Computed values

Task: estimate the r2SCAN on a learned potential's paths result for Zn vacancy diffusion in rhombohedral ZnIn₂SnO₆ (space group R3) (ion charge: 2, path: the easiest).
Answer: activation barrier for hopping 3.44 eV

Task: estimate the r2SCAN+rVV10 result for Ca2Bi10O17 (space group P1).
Answer: exfoliation energy 25.4 meV Å⁻², exfoliation energy 45 meV per atom and vacuum potential jump across the isolated layer 0.29 eV

Q: What does HSE06 give for a tetragonal Cs₂PtCl₄(111) slab (space group P4/mmm) (Cl termination above Cs₂PtCl₂, from the bulk band edges)?
A: The E_vac − E_VBM is 6.59 eV.

Task: estimate the HSE06 result for a Hᵢ center in tetragonal BeZnGe₂As₄ (space group I4̄2m).
Answer: donor level (+1/0) above E_v 0.45 eV and donor ionization energy (+1/0) 0.01 eV

Task: estimate the HSE06 result for trigonal GeTe (space group P3m1).
Answer: calculated energy band gap of an isolated layer 2.35 eV

Task: estimate the r2SCAN+rVV10 result for CoPtSe4 (space group C2/m).
Answer: exfoliation energy 39.5 meV Å⁻², exfoliation energy 150 meV per atom, interlayer binding energy for an energetically more favourable stacking 40.3 meV Å⁻², density of states D(E_F) of the free-standing layer 0.56 per eV per atom and work function of the layer 5.76 eV

Task: estimate the r2SCAN result for a monoclinic CaBi₂RhO₆(001) slab (space group P2₁/c) (BiO termination above BiO).
Answer: work function 4.27 eV

Q: What does r2SCAN give for a random solid solution of Nb₂Al₀.₇₅In₀.₂₅C (space group P6₃/mmc)?
A: The average Nb–Al nearest-neighbor distance is 2.91 Å, the average Nb–In nearest-neighbor distance is 2.94 Å, the ⟨d_NN(Al–Al)⟩ is 3.10 Å, the average Al–In nearest-neighbor distance is 3.14 Å and the ⟨d_NN(In–In)⟩ is 3.17 Å.

Q: What does r2SCAN give for tetragonal In₂IrO₆ (space group P4₂/mnm)?
A: The E_above_hull is 62 meV per atom, the crystal binding energy relative to isolated atoms is 4.50 eV/atom, the ρ is 7.79 g/cm^3 and the E_form (SOC) is -1.301 eV/atom.

Q: What does r2SCAN with HSE06 band edges give for a V_Si center in orthorhombic Cu₂CdSiTe₂S₂ (space group Fmm2) (optimal growth conditions for forming the defect) (remark: further charges may be stable)?
A: The formation energy in the +2 charge state with the Fermi level at the valence band maximum is 2.19 eV, the formation energy in the +1 charge state with the Fermi level at the valence band maximum is 2.41 eV, the formation energy in the 0 charge state with the Fermi level at the valence band maximum is 2.78 eV, the formation energy in the -3 charge state with the Fermi level at the valence band maximum is 4.75 eV and the formation energy in the -4 charge state with the Fermi level at the valence band maximum is 6.62 eV.

Q: What does r2SCAN+rVV10 with HSE06 band edges give for an O_Se center in monoclinic TeSe₅ (space group C2) (4c site (0.11, 0.62, 0.82), most favorable growth conditions for this defect)?
A: The formation energy in the 0 charge state with the Fermi level at the valence band maximum is 1.30 eV, the formation energy in the -1 charge state with the Fermi level at the valence band maximum is 2.31 eV and the formation energy in the -2 charge state with the Fermi level at the valence band maximum is 2.95 eV.

Task: estimate the r2SCAN result for the (100) surface of CrV2S4 (space group C2/m) (ending in half a plane of Cr over S).
Answer: mean of the two principal surface stresses (tension positive) -0.1 N/m